Computed values

TiAl (P4/mmm), L10 structure, in biaxial tension in (001), equal strains in the plane, free along its normal; r²SCAN (remark: run without spin, though a magnetic state lies lower at the highest stress; past the first instability in r2SCAN); separation r(Ti–Ti) of the neighboring atoms pulled apart most when biaxially strained by 8% 3.036 Å; separation r(Ti–Ti) of the neighboring atoms pulled apart most when biaxially strained by 9% 3.064 Å; separation r(Ti–Ti) of the neighboring atoms pulled apart most when biaxially strained by 10% 3.092 Å